First-principles data

- Cs3AlO3 [P21/c], +1.5% shear strain between [100] and [010]: DFT-PBEsol average nearest-neighbor distance 2.243 Å, smallest first-neighbour distance of aluminum 1.759 Å, first-shell Al bond distance (max.) 1.843 Å
- orthorhombic BaPbTi<sub>2</sub>O<sub>6</sub> [Pmm2, orthorhombic], -1.5% isotropic strain within the (100) plane: DFT-PBE (remark: doubtful) hole effective mass (harmonic mean over directions) 1.471 mₑ
- A-type Gd<sub>2</sub>O<sub>3</sub>, +2% isotropic strain within the (0001) plane: WC maximum spin magnetic moment on a single atom 7.007 Bohr magnetons
- antifluorite Mg<sub>2</sub>Sn, pressure: 6 GPa: revTPSS theoretical band-gap energy 0.0 eV [experimental value: Mg2Sn (C1, Fm-3m) at ambient pressure: band gap 0.33 eV]
- tetragonal Zn<sub>2</sub>SSe [P-4m2, tetragonal]: DFT-PBEsol volume per atom 21 A^3/atom
- orthorhombic FeCoPtNi [Pmmm, orthorhombic], -1% isotropic strain within the (001) plane: DFT-PBEsol theoretical band-gap energy 0.0 eV
- Sr2HfPbO6 [Fm-3m]: DFT-PBE volume per atom 15 A^3/atom
- tetragonal HfZrO<sub>4</sub> [P-4m2, tetragonal], +1.2% isotropic strain within the (100) plane: DFT-PBEsol theoretical lowest direct bandgap 4.256 eV